Simulation summary

| formula | space group | system | method | result |
|---|---|---|---|---|
| TiCrC | P-62m | P_C center (9-fold site), substitution level 1/9 | DFT (PBEsol) | density of states within about 0.4 eV of the Fermi energy 0.739 states/eV per atom; spin polarisation near the Fermi level -19.06 %; net magnetic moment of the simulation cell (spin only) 6.897 μB; largest on-site spin moment 0.790 μB |
| VNi₁₄Ge | P4/mmm | - | rVV10 | density of states within about 0.4 eV of the Fermi energy 1.412 states/eV per atom; spin polarisation near the Fermi level -30.54 %; largest on-site spin moment 0.558 μB |